DFT results

| crystal | symmetry | theory | rigidity modulus [GPa] | modulus of elasticity in tension [GPa] |
|---|---|---|---|---|
| Ti2Si2O7 | P21/c, No. 14 | r²SCAN+U | 75 | 195 |